First-principles data

Within optB88-vdW//r²SCAN+rVV10, the reaction Si2H6 → SiH2(SiH3)* + H* on clean Si(100)-p(2×2) with buckled dimers (1.18 nm² cell) (remark: r2SCAN+rVV10 missed its lab check on barriers; a lower path may exist) is found to have an activation barrier (from the adsorbed state) of 0.24 eV and a transition-state energy (relative to the separated reactants) of -0.44 eV.
The reaction O-H* + Cu(dmap)2 → O-Cu(dmap)* + Hdmap (first ligand exchange; dmap = 1-dimethylamino-2-propoxo) on α-cristobalite SiO2(101) with 4.9 single silanols per nm² (1.63 nm² cell) was studied in rev-vdW-DF2//r²SCAN+rVV10 (remark: r2SCAN+rVV10 missed its lab check on barriers), where its activation barrier (from the adsorbed state) equals 0.12 eV, its transition-state energy (relative to the separated reactants) equals -1.64 eV, its reverse barrier (from the adsorbed products) equals -0.01 eV and its overall barrier (largest rise from any state to a later one, desorption included) equals 1.53 eV.
Within rev-vdW-DF2//r²SCAN+rVV10, the reaction Ru(tmm)(CO)3 → Ru(tmm)(CO)2* + CO (Ru(tmm)(CO)3 = tricarbonyl(trimethylenemethane)ruthenium) on hydroxylated m-ZrO₂(-111) with 4.5 bridging OH/nm² (1.33 nm² cell) (remark: r2SCAN+rVV10 missed its lab check on barriers) is found to have an activation barrier (from the adsorbed state) of 1.51 eV and a transition-state energy (relative to the separated reactants) of 0.92 eV.
Within HSE06-D3(BJ)//r²SCAN+rVV10, the reaction SiH2Cl* → SiHCl* + H* (decomposition of an adsorbed fragment; the group's H moves to a surface Si atom that is three or more bonds from its site, and its Si atom bonds to a surface Si atom that is two bonds from its site) at the two atoms of one dimer (Si-SiH2Cl and Si-Cl) on otherwise adsorbate-free Si(001) 2×1 surface with one Ge atom in the subsurface directly under the adsorption site (2.36 nm² cell) (remark: r2SCAN+rVV10 missed its lab check on barriers; a bare dimer is flat rather than buckled in some state; a lower path may exist; a spin crossing wasn't calculated; its electronic state is in doubt) is found to have an activation barrier of 1.06 eV and a reverse barrier of 1.65 eV.
Within optB88-vdW//r²SCAN+rVV10, the reaction O-H* + Ru(PhEt)(Et-chd) → O-Ru(PhEt)(Et-chd·H)* (Ru(PhEt)(Et-chd) = (1-ethyl-1,4-cyclohexadiene)(ethylbenzene)ruthenium) on β-Si₃N₄(0001) with 6.0 OH/nm² and 6.0 NH/nm² (1.50 nm² cell) (remark: r2SCAN+rVV10 missed its lab check on barriers; a lower path may exist; the slab has a lower form) is found to have an activation barrier (from the adsorbed state) of 0.97 eV and a transition-state energy (relative to the separated reactants) of -0.08 eV.
The reaction OH* + aniline → NHPh* + H2O (surface group's replacement) on hydroxylated wurtzite ZnO(0001) surface with a bridging OH density of 5.6 nm⁻² (1.08 nm² cell) was studied in RPBE//r²SCAN+rVV10 (remark: not checked against measurements; a more strongly bound state lies off this path; the polar slab has an unscreened field; the product isn't quite the equation's), where its activation barrier (from the adsorbed state) equals 0.46 eV and its overall barrier (largest rise from any state to a later one, desorption included) equals 1.40 eV.
The etch step (*Ge)(*GeH)GeF2 + HCl(g) → (*Ge)GeClF2 + *GeH2 (HCl breaking the Ge-Ge chain bond; once the site has reacted with 1 HF) on Ge(110), with one H on each top Ge atom (1.36 nm² cell) was studied in rev-vdW-DF2//r²SCAN+rVV10 (remark: r2SCAN+rVV10 missed its lab check on barriers), where its activation barrier (from the adsorbed state) equals 1.43 eV, its transition-state energy (relative to the separated reactants) equals 1.15 eV and its reverse barrier equals 0.75 eV.
Within HSE06-D3(BJ)//r²SCAN+rVV10, the ligand transfer O* + BBr3 → O-BBr2* + Br*, which hands Br to a top Al atom (originally bonded to 3 O) on clean α-Al₂O₃(0001) surface (1.37 nm² cell) (remark: not checked against measurements) is found to have an activation barrier (from the adsorbed state) of 0.15 eV, a transition-state energy (relative to the separated reactants) of -0.89 eV, a reverse barrier of 2.59 eV and an overall barrier (largest rise from any state to a later one) of 0.15 eV.
The reaction Al(CH3)3(g) → Al(CH3)2* + CH3* (dissociative adsorption) at two atoms of one trimer (bare As and bare As) on bare GaAs(111)B-(2×2) (1.66 nm² cell) was studied in rev-vdW-DF2//r²SCAN+rVV10 (remark: r2SCAN+rVV10 missed its lab check on barriers), where its activation barrier (from the adsorbed state) equals 1.41 eV, its transition-state energy (relative to the separated reactants) equals 0.88 eV, its reverse barrier equals 1.57 eV and its overall barrier (largest rise from any state to a later one) equals 1.41 eV.